{"compound": "delafossite CuRhO2", "method": "r²SCAN+U", "incompressibility [GPa]": 180}